## RbCl2 (space group I4/mmm), neutral rubidium self-interstitial (Rb_i), calculated in a cell of 30 atoms
DFT-PBEsol results
maximum host-atom displacement: 0.399 Å

## RhCu5, film, in (010) orientation,, with a thickness of about 7 Å
DFT-HSE06 results
electron work function: 4.6 eV

## BaLaNO (space group R3m)
MACE-MPA-0 (machine-learned potential) results
remark: without LO-TO splitting
top zone-centre optical mode: 413 1/cm

## InSn (space group Pmmn)
DFT-HSE06 results
DOS within ~0.4 eV of EF: 0.433 states/eV per atom

## Ca2CuN2 (space group I4/mmm)
HISS results
DOS within ~0.4 eV of EF: 0.512 states/eV per atom

## Sb3AsS6, substitutional selenium impurity at the sulfur site (Se_S) (site 4 of 6) in a sheet, 1 in every 18 substituted
DFT (LDA) results
remark: doubtful: it includes the strain energy of another functional's geometry
substitution energy: 0.3 eV

## BaIn2Te4 (space group Cccm), substitutional antimony impurity at the tellurium site (Sb_Te) (site 1 of 2), 1 in every 16 substituted
DFT-HSE06 results
computed widest gap in the density of states around EF: 0.877 eV
computed energy gap between occupied and unoccupied states: 0.877 eV
net spin magnetic moment per cell: 1 μB
maximum site-projected spin moment: 0.422 μB

## Ca2Pd6Sn (space group P-3m1), (0001) surface plane, thickness t = 17.9 Å
DFT-HSE06 results
remark: doubtful: it includes the strain energy of another functional's geometry
surface energy: 0.8 J m⁻²